Calculated properties

crystal & symmetry & method & bulk modulus [GPa] & observed \\
\hline
Ni3Si2O5(OH)4 & P31m & r2SCAN+U+rVV10 & 83 & - \\
Pd5In3 & Pbam & r²SCAN & 143 & - \\
ordered Bi2Te1.5S1.5 & R3m, No. 160 & r2SCAN+D4 & 30 & - \\
Y4As3Se & I4/mmm, No. 139 & r2SCAN+rVV10 & 86 & - \\
Li6Mn9O20 & P-1 & r2SCAN+U & 125 & - \\
ScO & Pmmn, No. 59 & PBEsol & 132 & - \\
NbV2C & Cmcm & r²SCAN & 256 & - \\
Sc31TaAg32 & Im-3m, No. 229 & PBEsol & 94 & - \\
HfNb2C2 & R-3m, No. 166 & r2SCAN+rVV10 & 240 & - \\
CoSb3 skutterudite & - & r²SCAN & 92 & bulk modulus = 93 GPa (skutterudite) \\
tetragonal BiOBr & P4/nmm & r2SCAN+rVV10 & 44 & - \\
Mo5GeB2 & I4/mcm, No. 140 & r²SCAN & 272 & - \\
ordered Sn0.25Ge0.75 & P-4m2, No. 115 & PBEsol & 58 & - \\
Ca4Zn3Si & Pmm2, No. 25 & PBEsol & 40 & - \\
URuSb2 & P4/nmm, No. 129 & r2SCAN+rVV10 & 88 & - \\
Mg2NiGe2 & C2/m, No. 12 & r²SCAN & 85 & - \\
Ra2Ru3O8 & C2/m & r²SCAN & 114 & - \\
MnFe5Ga4 & Pmmm & r²SCAN & 132 & - \\
Ir2VSn & I4/mmm & r²SCAN & 232 & - \\
K2NaCl3 & P-3m1 & r²SCAN & 21 & - \\
Au2ZnAl & P4mm, No. 99 & r²SCAN & 115 & - \\
ScNiSi3 & Cmmm, No. 65 & r²SCAN & 135 & - \\
Fe6CoAl & R3m, No. 160 & r²SCAN & 174 & - \\
Hf15VO32 & Cm, No. 8 & r²SCAN & 162 & - \\
CsGaO2 & Fd-3m, No. 227 & r²SCAN & 92 & - \\
Nb2Si & I4/mcm, No. 140 & r2SCAN+rVV10 & 204 & - \\
Pt5Ge2 & C2/c & r²SCAN & 193 & - \\
V2Fe3Pt3 & Pmmm, No. 47 & r²SCAN & 190 & - \\
Cu3Au2 & P4/m, No. 83 & r²SCAN & 158 & - \\
Sr16V12O39 & P1, No. 1 & r2SCAN+U & 147 & - \\
PrCd3P3 & P6_3/mmc, No. 194 & r²SCAN & 68 & - \\
LaRhZn & Pnma & r²SCAN & 87 & - \\